First-principles data

crystal & system & method & remark & result \\
\hline
amorphous C-B (44 at.% B, balance C, ρ = 2.977 g/cm³) & - & r²SCAN+rVV10 & a learned potential made the glass; the glass is under strong stress & isochoric specific heat capacity from harmonic phonons at 100 K 0.101 J/(g K); isochoric specific heat capacity from harmonic phonons at 150 K 0.262 J/(g K); isochoric specific heat capacity from harmonic phonons at 200 K 0.457 J/(g K); isochoric specific heat capacity from harmonic phonons at 250 K 0.659 J/(g K); isochoric specific heat capacity from harmonic phonons at 300 K 0.851 J/(g K); isochoric specific heat capacity from harmonic phonons at 400 K 1.18 J/(g K) \\
amorphous Si₁₈.₅La₁₁Sc₈.₃O₅₄.₇N₇.₅ & - & a learned potential & - & mass density 4.108 g/cm³; atomic density 72.865 atoms/nm³; average cation coordination number 5.364 \\
amorphous silicon boron zirconium oxide (Si₀.₆₂B₀.₂₁Zr₀.₁₇O₁.₈₉₅) & - & r²SCAN+rVV10 & a learned potential made the glass & high-frequency relative permittivity (ε∞) 2.44; static dielectric constant (electronic + ionic) 5.26 \\
amorphous Fe56B31Sc13 & - & r2SCAN & a learned potential made the glass & isochoric specific heat capacity from harmonic phonons at 100 K 0.237 J/(g K); isochoric specific heat capacity from harmonic phonons at 150 K 0.350 J/(g K); isochoric specific heat capacity from harmonic phonons at 200 K 0.424 J/(g K); isochoric specific heat capacity from harmonic phonons at 250 K 0.473 J/(g K); isochoric specific heat capacity from harmonic phonons at 300 K 0.507 J/(g K); isochoric specific heat capacity from harmonic phonons at 400 K 0.548 J/(g K) \\
amorphous tin zirconium indium zinc oxide (Sn₀.₇₅Zr₀.₁₁In₀.₀₉Zn₀.₀₅O₁.₉₀₅) & - & r²SCAN+rVV10 & a learned potential made the glass & mass density 6.39 g/cm³ \\
amorphous Se-Ge (32 at.% Ge, balance Se) & - & r²SCAN+rVV10 & a learned potential made the glass & high-frequency relative permittivity (ε∞) 6.19; static dielectric constant (electronic + ionic) 8.85 \\
amorphous Si4O5N2 & H on O's site, mean over sites, Fermi level at the valence band's top, against H2 molecules and O2 molecules & r2SCAN & the same calculation in HSE06 failed its lab check in oxides; a learned potential made the glass & formation energy for q = +1 4.13 eV; formation energy for q = 0 6.09 eV; formation energy for q = -1 8.51 eV \\
amorphous In64Ge30Sn6 oxide & - & r²SCAN+rVV10 & a learned potential made the glass & high-frequency relative permittivity (ε∞) 4.04; static dielectric constant (electronic + ionic) 13.9 \\